{"formula": "K_i in a-C:H with 36 at.% H", "case": "net charge 0, mean of per-cell minimum-energy sites", "xc": "PBEsol on r²SCAN geometries", "remark": "not checked against measurements; the glass is a bond-switching model; the glass settled further in some cells; charge or spin leaves the guest in some cells; an electronic state is unsure", "E_sol (ref. bulk K) [eV]": 0.22, "E_sol (ref. free K atom) [eV]": -0.71}
{"formula": "amorphous InGaZnO4 of low density (4.75 g/cm³)", "case": "O atom (bonded to 2 In and 1 Ga at 1.85 to 2.11 Å), defect-free, quenched sample 5", "xc": "HSE06 on r²SCAN geometries", "remark": "such values missed their lab check; a learned potential made the glass", "oxygen-17 quadrupolar coupling C_Q [MHz]": 5.68}
{"formula": "cubic boron nitride", "sg": "F-43m, No. 216", "case": "Na_i, charge +1, defect conc. 1E20 cm-3, w/o free-carrier scattering", "xc": "r²SCAN + T-matrix and Boltzmann transport", "remark": "this method missed its lab check on dopants that give free carriers; the defect's scattering is probably a little low", "κL reduction at 300 K [%]": 62, "Δ(1/κ) at 300 K [m K/kW]": 2.0}
{"formula": "gas-phase ion-pair formation e⁻ + SnH3(iPr) → SnH2(iPr)⁺ + H⁻ + e⁻", "xc": "CCSD(T)//ωB97X-D3(BJ)", "remark": "not checked against measurements", "0 K thermochemical threshold energy [eV]": 9.45}
{"formula": "amorphous Ta2O5 surface with an OH density of 4.7 nm⁻²", "case": "tetrakis(dimethylamido)hafnium adsorbed on a full inhibitor layer of acetic acid (bound by AcOH + OH* → C2H3O2* + H2O; 3.9 per nm²), 1.27 nm² slab cell, gas phase at 10 Pa", "xc": "transition-state theory on optB88-vdW//r²SCAN+rVV10", "remark": "not checked against measurements; one patch of a glass that a learned potential made; the slab has a lower form; with estimated vibrations", "base-10 logarithm of the equilibrium fractional coverage of the intact adsorbate at 250 °C, without reactions": -8.7}
{"formula": "C2H4* on Si-terminated CoSi2(111)", "xc": "rev-vdW-DF2", "change in zero-point vibrational energy (ZPVE) upon adsorption [eV]": 0.05, "Bader charge on the adsorbate (net) [e]": -0.64, "work-function difference between the surface with and without the adsorbate, one adsorbate per 1.12 nm² [eV]": -0.58, "highest harmonic vibrational frequency of the adsorbate [cm^-1]": 3032}
{"formula": "bare W(110)", "case": "pentakis(dimethylamido)tantalum adsorbed on a full inhibitor layer of (dimethylamino)trimethylsilane (bound by SiMe3(NMe2) → SiC5H14N* + ½ H2; 2.0 per nm²), 1.48 nm² cell", "xc": "optB88-vdW//r²SCAN+rVV10", "remark": "not checked against measurements", "non-dissociative adsorption energy (negative if bound) [eV]": -0.85}
{"formula": "alpha-quartz silicon(IV) oxide", "case": "As_Si–O_i, charge +1, C1 symmetry, local vibrational mode: the only one, in a phonon gap", "xc": "r²SCAN", "fraction of the mode's kinetic energy on one O atom 1.47 Å from the defect O atom": 0.51, "KE(defect O)/KE(mode)": 0.30, "mode KE fraction on one nearby Si": 0.08, "vibration angle of the defect's O atom with respect to the c-axis [°]": 30}